* Li4Sr4Bi3Sb in I4mm: r2SCAN meta-GGA hole conductivity effective mass (directional harmonic mean) 0.236 m_0, Hill-averaged shear modulus GH 23.85 GPa, E_VRH 57.55 GPa, excess enthalpy over a mechanical mixture of P4/nmm LiSrBi and P4/nmm LiSrSb 1.207 meV atom⁻¹, ν_VRH 0.206, speed of sound (longitudinal, polycrystalline) 3.464 km s⁻¹
* YAgS₂ in C2/m, No. 12, (100)-oriented surface, 13.0-Å-thick slab: HSE06 hybrid DFT surface energy 0.33 J/m2
* La2RhBi4 in P-4m2, neutral La interstitial, 28-atom cell, from the pure elements: DFT (PBEsol) formation energy E_f -0.73 eV
* Ba2PdAu6Si in R-3m, (10-10) surface, 7.6 Å film: r2SCAN meta-GGA average nearest-neighbor distance 2.666 Å, z_max − z_min of the slab's atomic positions 7.188 Å, separation of the closest pair of atoms 2.400 Å